Calculated properties

Ta-Nb-Pd compound TaNbPd [#129], -4.5% biaxial strain in the (001) plane, other dimensions held | SCAN+rVV10 | density of states within about 0.2 eV of the Fermi energy: 0.640 states/eV per atom